Simulation summary

rhombohedral LiYOSe in R3m by r2SCAN -> ΔE_f -2.4 eV/atom
hexagonal TaNi5 in P-62m by OFR2 -> N(E) within ~0.2 eV of E_F 0.784 states/eV per atom
orthorhombic SrSnPbTe3 in Imm2 by SCAN+rVV10 -> volume 35 Å³ per atom
YScAg in I4mm by PBEsol (remark: doubtful) -> intrinsic resistivity at 300 K 131 micro-ohm cm
orthorhombic Cs3KCu3Ag in Pmm2 by r2SCAN -> highest Gamma-point phonon wavenumber of the calculated cell 230.6 cm-1, E_mix (ref. Cs4Cu3Ag and K4Cu3Ag, both Pmm2) 8.498 meV/atom
monoclinic Cu2HfSe3 in P2_1/m by PET-OMat-S (machine-learned potential) -> lowest optical-branch frequency at the BZ center (negative for an imaginary mode) 40.86 cm-1, directionally averaged lattice thermal conductivity κ_L at 300 K 0.919 W/(m·K), average κ_L at 300 K (isotopically pure) 0.922 W/(m·K)
monoclinic Hf2ZrTiS8 in Pm by HSE06+D3 -> volume 22 Å³ per atom
trigonal Ca2ZnO3 in P-3m1 by MACE-MPA-0 (machine-learned potential) -> VRH shear modulus G 39.81 GPa, E_Hill 107.8 GPa, single-crystal elastic constant C11 190.2 GPa, single-crystal elastic constant C12 102.9 GPa, single-crystal elastic constant C13 71.06 GPa, single-crystal elastic constant C33 242.2 GPa